r²SCAN predicts that La4Sn2As [I-42d] has a mean La spin moment together with the spin it induces in its surroundings of 0.18 μ_B.
r²SCAN predicts that Al2SiS [I-42d] has a band gap pressure coefficient of -29.3 meV/GPa, a computed band-gap deformation potential dE_g/d ln V of 2.10 eV, a computed slope of the minimum direct gap vs. ln(V/V_0) of 0.93 eV and a bulk modulus under hydrostatic loading of 71.6 GPa.
r2SCAN+rVV10 gives K2TeSe3 [P21/c] an elastic constant C11 of 24.8 GPa, an elastic constant C12 of 3.7 GPa, an elastic constant C13 of 6.6 GPa, an elastic constant C22 of 35.3 GPa, an elastic constant C23 of 4.7 GPa and an elastic constant C33 of 30.5 GPa.
r2SCAN+rVV10 gives HgInSBr [P3m1] a Bader volume averaged over Hg sites of 28.8 Å^3, a Bader volume averaged over In sites of 20.7 Å^3, a Bader volume averaged over S sites of 30.2 Å^3 and a Bader volume averaged over Br sites of 32.8 Å^3.
r²SCAN predicts that CaAu6In2 [C2/m] has a volume-specific absorption cross-section σ_abs/V of a small sphere in H₂O (400–700 nm) of 17 μm²/μm³ and a volume-specific absorption cross-section σ_abs/V of a small sphere in H₂O (700–1350 nm) of 3.3 μm²/μm³.
r2SCAN+rVV10 predicts that GeBr2 [Cmce] has a m_e* of 0.40 m0.
r2SCAN+rVV10 shifted to the HSE06 gap gives C14H15NO4 [P-1] a direct absorption onset at α = 1 μm⁻¹ of 3.19 eV, a computed absorption edge offset above E_g of 0.13 eV, a direct absorption onset at α = 10 μm⁻¹ of 3.24 eV, an α_dir(589 nm) of 0.00 per μm and an ideal solar cell efficiency η (thickness L = 0.5 μm, direct absorption) of 2.1 %.
r2SCAN+U gives PaPu4O10 [I4/m] a DOS at the Fermi level of 0.46 per eV per atom.